Simulation summary

crystal & space group & system & method & remark & result \\
\hline
amorphous InGaZnO₄ with a low mass density of 4.75 g cm⁻³ & - & O atom (neighbours Ga at 1.82 Å (which has 3 O), Ga at 1.88 Å (4 O), In at 2.21 Å (5 O); 2.78 Å from the defect) at an O vacancy (charge +1; the missing O was bonded to 2 In and 1 Ga; nearest metals Ga at 1.9 Å, In at 2.0 Å, In at 2.5 Å, Ga at 3.3 Å and In at 3.7 Å) & LAK on r²SCAN geometries & a learned potential made the glass; this form is never the stable one in HSE06 & N_s↑ − N_s↓ in the atom's PAW sphere 0.005 electrons; p-electron spin moment of the atom within its PAW sphere 0.064 electrons \\
α-quartz silicon(IV) oxide & P3₂21, No. 154 & F_{O}–Al_{Si}, charge +1, spin 1/2, about C1 symmetry, nucleus: O with 2 Si at 1.60 to 1.63 Å, 2.53 Å from the atom with the most spin & PBEsol on HSE06 geometries & HSE06, which gave the structure, may spread the hole too far & ¹⁷O hyperfine coupling (A_xx + A_yy + A_zz)/3 -5.35 MHz; ¹⁷O anisotropic hfi parameter (A∥ − a)/2 -14.3 MHz; ¹⁷O quadrupolar coupling constant C_Q -4.36 MHz; N↑ − N↓ in the atom's Voronoi cell 0.088 electrons \\